Computed values

We ran SevenNet-l3i5 (machine-learned potential) on Cu2Al2GeO6 (C2/m) and found that its E_form is -1.89 eV per atom.
We ran PET-MAD-S 1.6 (machine-learned potential) on Ag2Al2S3Te (C2) and found that its E_form is -0.79 eV per atom.
We ran SevenNet-l3i5+D3(BJ) (machine-learned potential) on Zr2N2O (I4/mmm) and found that its E_form is -2.05 eV per atom.
When Au5SnAs2 (Immm) is calculated with MACE-MPA-0 (machine-learned potential) (remark: doubtful: it relaxed to a cell whose proportions differ from the given one's by over 8%), the E_form is 0.05 eV per atom.
When La2Mo2C3 (C2/m) is calculated with PBEsol, the E_form is -0.20 eV per atom.
When CsTl2NbSe4 (I-42m) is calculated with PBEsol, the E_form is -0.72 eV per atom.
When InAl3Sb2As2 (R3m) is calculated with PBEsol, the E_form is -0.18 eV per atom.
We ran r2SCAN on Al3BN2P2 (P3m1) and found that its E_form is -0.81 eV per atom.
When Ti2CoNiSi4 (Pm) is calculated with r2SCAN+rVV10, the E_form is -0.57 eV per atom.
We ran PBEsol on Rh4Zn3P (I4/mmm) and found that its E_form is -0.50 eV per atom.
When BaYCu2Ge2 (P-3m1) is calculated with revTPSS, the E_form is -0.58 eV per atom.
When NpMn2 (Fd-3m) is calculated with LDA (remark: doubtful), the E_form is 0.21 eV per atom.